Calculated properties

compound & symmetry & case & functional & remark & result \\
\hline
scheelite-type O$_{4}$VY & I4$_{1}$/a, #88 & Be at an interstitial site ($\mathrm{Be_{i}}$) & r2SCAN meta-GGA & - & Be binding energy (one added atom) 0.94 eV; ΔV$_{rel}$(Be_i) 3.2 Å³; change in the cell's net magnetic moment due to a single beryllium interstitial 2 μ_B \\
wurtzite InP & P63mc & interstitial Be & r2SCAN+rVV10 & may include the filling of a band & Be binding energy (one added atom) -2.94 eV \\
Zr2Ti2GaC3 & P63/mmc & interstitial Be & r2SCAN meta-GGA & - & Be binding energy (one added atom) 0.22 eV; ΔV$_{rel}$(Be_i) 2.4 Å³; change in the cell's net magnetic moment due to a single beryllium interstitial 0.00 μ_B \\
Lu$_{2}$O$_{3}$ & Ia-3, #206 & Be at an interstitial site ($\mathrm{Be_{i}}$) & r2SCAN meta-GGA & with the framework broken & Be binding energy (one added atom) -2.90 eV \\
MnNi15Zn4 & P4/mmm & interstitial Be & r2SCAN meta-GGA & - & Be binding energy (one added atom) -0.79 eV; ΔV$_{rel}$(Be_i) 10.3 Å³; change in the cell's net magnetic moment due to a single beryllium interstitial -1.28 μ_B \\
Co$_{13}$Ir$_{2}$ & P-1, #2 & Be at an interstitial site ($\mathrm{Be_{i}}$) & r2SCAN meta-GGA & - & Be binding energy (one added atom) -1.41 eV; ΔV$_{rel}$(Be_i) 6.8 Å³; change in the cell's net magnetic moment due to a single beryllium interstitial -0.92 μ_B \\